[DFT-PBEsol] Ba2CaSe3 (P-3m1): bulk modulus = 43 GPa
[DFT-r2SCAN] orthorhombic Hf2ZrTaW4Si4 (Amm2): bulk modulus = 217 GPa
[PET-OMat-S (machine-learned potential)] triclinic Cu2ZnSnS2Se2 (P1), P1 order with 50% unlike pairs: bulk modulus = 60 GPa
[PET-OMat-S (machine-learned potential)] monoclinic In3Ga4Sb6As (Cm): bulk modulus = 40 GPa
[DFT-PBEsol] tetragonal Cu2AlBSe4 (I-4): bulk modulus = 85 GPa
[DFT-PBEsol] hexagonal Sc4ZnC2Pb (P-6m2): bulk modulus = 86 GPa
[DFT-HSE06] cubic Co3Si (Pm-3m): bulk modulus = 175 GPa
[SevenNet-l3i5 (machine-learned potential)] monoclinic La4BiSbSe2 (P2/m): bulk modulus = 57 GPa
[DFT-r2SCAN] tetragonal Ca3PBrCl2 (P4/mmm): bulk modulus = 43 GPa
[DFT-r2SCAN] hexagonal Zr2AlO (P63/mmc): bulk modulus = 149 GPa
[DFT-HSE06] rhombohedral Lu2C (R-3m): bulk modulus = 79 GPa
[SevenNet-l3i5 (machine-learned potential)] hexagonal Mn5Au (P-62m): bulk modulus = 30 GPa
[DFT-r2SCAN] hexagonal CaPt3Si2 (P6/mmm): bulk modulus = 164 GPa
[DFT-PBEsol] rhombohedral BaRa2Al3Si3H3 (R3): bulk modulus = 52 GPa
[SevenNet-l3i5 (machine-learned potential)] orthorhombic MnSnSb2O8 (Cmmm) (remark: not the ground state): bulk modulus = 158 GPa
[DFT-PBEsol] MgMoMn2B4 (Pmmm): bulk modulus = 197 GPa
[DFT-PBEsol] trigonal HgPbSe (P3m1), on the lattice of HgSnSe: bulk modulus = 43 GPa
[MACE-MPA-0 (machine-learned potential)] tetragonal Ba2LuWO6 (P4/mmm): bulk modulus = 128 GPa
[PET-OMAD-S (machine-learned potential)] trigonal CsGeBiCl6 (P312): bulk modulus = 12 GPa
[MACE-MPA-0 (machine-learned potential)] tetragonal Fe3Co4Ga (P4/mmm): bulk modulus = 205 GPa
[EAM (force field)] tetragonal Co4Ni3 (I4/mmm): bulk modulus = 179 GPa
[SevenNet-l3i5 (machine-learned potential)] cubic La3Cu4Al4 (I-43m): bulk modulus = 71 GPa
[DFT-PBEsol] tetragonal YPd5Al4 (P4/mmm), on the lattice of ScPd5Al4: bulk modulus = 176 GPa
[PET-OMAD-S (machine-learned potential)] Nb2Ag (Fmmm): bulk modulus = 147 GPa